| formula | case | method | average length of the stretching bonds [Å] |
|---|---|---|---|
| low-cristobalite SiO₂(101) (single-silanol coverage: 4.9 nm⁻²) | band of the Si-O stretch of OH bonded to Si (mixed with the bend of OH bonded to Si; motion of the slab's own bonds; 6 modes per cell) at the reacting site before the step O-H* + Mo(NtBu)2(NMe2)2 → O-Mo(NtBu)2(NMe2)* + HNMe2, 1.6 nm² supercell | DFT (PBEsol) | 1.641 |